Computed values

We ran r2SCAN on Sn on Zn's site with added H near the interface of amorphous Al2O3 on amorphous InGaZn4O7 (2.3 Å into the amorphous InGaZn4O7 from interface 1) (remark: one site in one model; not checked against measurements) and found that its E_bind (> 0 if bound) relative to interstitial H 6.9 Å into amorphous InGaZn4O7, EF at VBM (a-InGaZn4O7) is -0.64 eV, its EB, positive when bound, relative to interstitial H 6.9 Å deep in amorphous InGaZn4O7, EF at the centre of the amorphous InGaZn4O7 gap is -0.64 eV and its EB, positive when bound, relative to interstitial H 6.9 Å deep in amorphous InGaZn4O7, EF = E_CBM of amorphous InGaZn4O7 is -0.64 eV.